Calculated properties

ordered Ba0.5Sr0.5Bi3 (space group #123), [100] axis strained uniaxially by -3% by PBE -> DOS near EF (about ±0.2 eV) 0.539 states/eV per atom, axial stress under uniaxial loading (tensile positive) -0.509 GPa
CuAl5 (space group #167) by PBEsol (remark: doubtful) -> DOS near EF (about ±0.4 eV) 0.438 states/eV per atom
wurtzite ZnO (space group P63mc), -2.4% biaxial strain in the (0001) plane, other dimensions held by r2SCAN -> computed smallest direct gap 1.280 eV; vs experiment: unstrained ZnO (P63mc): band gap = 3.2 eV (300 K)
PbSnSeTe (space group #160), -2.4% biaxial strain parallel to (0001) by PBE -> mean atomic volume 31 A^3/atom
ordered Sc0.8Al0.2N (space group #166) by PET-OMAD-S (machine-learned potential) -> C44 144.8 GPa, ν (Hill average) 0.203, longitudinal acoustic velocity (polycrystalline average) 9.757 km s⁻¹, aggregate shear-wave velocity VS 5.957 km s⁻¹, elastic Debye temperature θD 892.7 K
YSc2N3 (space group #123), -0.75% biaxial strain parallel to (100) by PBEsol -> strain energy per atom 2.171 meV per atom, mean in-plane stress σ∥ (positive = tensile) -3.374 GPa
cadmium diarsenide (CdAs2) (space group #98), +2% biaxial strain parallel to (001) by CHGNet 0.3.0 (machine-learned potential) -> min. optical phonon freq. at Γ (imag. as negative) 37.42 1/cm
SnCdSe2 (space group #123) by MS2 (remark: doubtful) -> average vF 6.852 10⁵ m/s
MoSSe, sheet, +4.8% biaxial strain in its plane by LDA -> ionization potential 5.5 eV
ordered W0.25Mo0.75O3 (space group #6) by LDA (remark: doubtful: it includes the strain energy of another functional's geometry) -> formation energy from the elements -2.4 eV/atom
Mn2CoNiSb2 (space group #160), 12 GPa by PBEsol -> total magnetic moment per atom 1.2 Bohr magnetons per atom
Bi5SbTe9, 2D slab, in-plane strain: +0.5%, biaxial by PBEsol -> computed bandgap energy 0.8 eV
Ba6GaN5 (space group #193) by r2SCAN+D3(BJ) -> C44 6.24 GPa, ν (Hill average) 0.386
cadmium gallium oxide (CdGa2O4) (space group #160), +3% shear deformation between [1-100] and [0001] by PBEsol -> mean nearest-neighbour distance 1.960 angstrom, d_min(Ga–first shell) 1.845 angstrom, largest Ga–ligand distance in the first coordination shell 2.072 angstrom
Ag4AlVO6 (space group #22), [010] axis strained by +3%, remaining dimensions unchanged by PET-OMat-S (machine-learned potential) -> strain energy per atom 3.014 meV per atom, axial stress under uniaxial loading (tensile positive) 2.615 GPa
Mg2FeO6, 2D slab by PBEsol (remark: doubtful: the run may have ended in a false, metastable or unconverged electronic or spin state) -> total magnetic moment per atom 0.3 Bohr magnetons per atom